Calculated properties

Crystal, Symmetry, Case, Method, Remark, "Change in work of separation per Al solute atom vs. the undoped crystal, without surface relaxation [eV]", Maximum traction under rigid separation (estimated at the r2SCAN peak-traction opening) [GPa], "Relative shift of the maximum traction from the pure-crystal value, estimated at the opening of maximum traction in r2SCAN [%]"
iridium (Ir), #225, "(111) cleavage with Al replacing Ir atoms at the fracture plane, Al areal density 3.91 nm⁻², i.e. 1 per 4 in-plane primitive cells, uncharged cell, interlayer spacing 2.22 Å at the cut", r²SCAN+rVV10 on r²SCAN geometries, not checked against measurements, -0.10, 43.8, -2.9
CoSi2, Fm-3m, "cleavage through a sheet of Al on Si sites in the (111) plane, fluorite-type structure, 2.05 Al per nm² or 1 per 4 primitive cells of the plane, neutral cell, cut between atomic planes 1.53 Å apart, with Si outermost on both sides", PBEsol on rescaled r²SCAN geometries, not checked against measurements, 0.07, 28.3, -2.9